First-principles data

HISS run on rhombohedral RbBrCl2 [R-3m] finished: volume = 31.2 Å³/atom